Computed values

[HSE12s] (001)-oriented K2MgH4 surface (I4/mmm, No. 139), film 13.4 angstroms in thickness: IP = 4.20 eV
[HSE06+D3] VTe2H (R3m, No. 160): theoretical lowest direct band-gap energy E_dir = 1.768 eV
[DFT (LDA)] (11-20)-oriented Cr2ZnC surface (R-3m, No. 166), film 8.4 angstroms in thickness (remark: doubtful: it includes the strain energy of another functional's geometry): surface energy = 3.44 J/m^2
[r2SCAN+SOC] SrRhPF (P4/nmm, No. 129): DOS within ~0.4 eV of EF = 0.422 states/eV per atom
[hybrid DFT (HSE06)] In3GaN4 (R-3m, No. 166), neutral N vacancy defect (v_N) (next to 3 Ga and 3 In), relative to the pure elements, supercell of 32 atoms (remark: doubtful: it includes the strain energy of another functional's geometry): formation enthalpy = 1.73 eV
[r2SCAN+D4] GaBAs2 (P3m1, No. 156): theoretical largest gap near EF = 0.367 eV, theoretical energy gap between occupied and unoccupied states = 0.367 eV
[BEEF-vdW] (110)-oriented Au2AgZn surface (P4/mmm, No. 123), film 10.4 angstroms in thickness (remark: doubtful): DOS within ~0.2 eV of EF = 0.222 states/eV per atom
[DFT (r2SCAN)] (010)-oriented W2MoVO8 surface (Cmmm, No. 65), film 6.8 angstroms in thickness (remark: doubtful): surface energy = 1.09 J/m^2
[DFT (PBEsol)] K2ScSbTe4 (P2/m, No. 10): G_VRH = 18.14 GPa, Hill-averaged Young's modulus = 45.49 GPa, VRH Poisson's ratio = 0.254, polycrystalline P-wave velocity = 3.411 km/s, vt (polycrystal) = 1.958 km/s, Debye temperature from elastic constants = 201.6 K
[HISS] Cd2HgTe3, slab cut parallel to the (100) plane, t_film ≈ 14 Å, surface ∥ parent {11-20}_hex, Se replacing the outermost Te: EA = 4.13 eV
[DFT (r2SCAN)] (001)-oriented V4Rh4Co surface (I4/mmm, No. 139), film 7.3 angstroms in thickness: vacuum work function = 4.48 eV
[r2SCAN+D3(BJ)-ATM+SOC] Nb3W4Mo (P4mm), (110) surface, 9.0 Å film: theoretical band gap = 0.00 eV
[DFT (PBEsol)] Hf3Zr2VN6 (P4mm, No. 99) (remark: not the ground state): DOS within ~0.4 eV of EF = 0.405 states/eV per atom, spin polarisation in the vicinity of the Fermi level = 17.93 %, highest spin moment of any atom = 1.160 Bohr magnetons
[DFT (LDA)] VCo6Ge6 (P6/mmm, No. 191): DOS within ~0.4 eV of EF = 0.860 states/eV per atom, spin polarisation in the vicinity of the Fermi level = 1.83 %, highest spin moment of any atom = 0.373 Bohr magnetons
[PET-OMat-S (machine-learned potential)] MnAu6Ag2 (C2/m, No. 12) (remark: without LO-TO splitting): highest phonon wavenumber at q = 0 (without LO–TO splitting) = 149 1/cm
[DFT (PBEsol)] In2MnZr2Se6 (C2/m), (110) surface, 10.9 Å film: surface energy = 0.52 J/m^2
[DFT (PBEsol)] D022 Pd3In, Pd-site Sc (Sc_Pd) (site 2 of 2), on 1 of 24 sublattice sites: DOS within ~0.4 eV of EF = 0.450 states/eV per atom
[r2SCAN+D4] Hg4Zn2Se3Te3 (Pm), As substituting for Se (site 1 of 3), 1 in 6: theoretical energy gap between occupied and unoccupied states = 0.000 eV
[DFT (r2SCAN)] Ti2FeIr (P4/mmm, No. 123): DOS within ~0.4 eV of EF = 0.574 states/eV per atom, spin polarisation in the vicinity of the Fermi level = 28.89 %, highest spin moment of any atom = 1.762 Bohr magnetons
[SevenNet-0 (machine-learned potential)] MgPbSSe (P-6m2, No. 187): heat of formation = -0.84 eV/atom
[DFT (PBEsol)] ScPtSn, slab cut parallel to the (110) plane, approx. thickness 9 Å, Pd instead of the outermost Pt: DOS within ~0.2 eV of EF = 0.769 states/eV per atom
[DFT (PBEsol)] (101)-oriented PdFeOTe surface (P4/nmm, No. 129), film 7.0 angstroms in thickness: magnetic moment per atom = 0.79 μB per atom
[PET-OMat-S (machine-learned potential)] Ag5Cu3 (Pmm2), In substituting for Ag (next to 7 Ag and 6 Cu), 1 in 20: substitutional energy = -0.27 eV
[PET-OMAD-S (machine-learned potential)] (100)-oriented YRuSi surface (P4/nmm, No. 129), film 14.6 angstroms in thickness: surface energy = 1.74 J/m^2